## CdMg3SeTe2S (Pmm2)
GGA-PBE results
remark: doubtful: it includes the strain energy of another functional's geometry
energy of mixing from CdMg3SeTe3 and CdMg3SeS3 in the Pmm2 structure: 13.57 meV/atom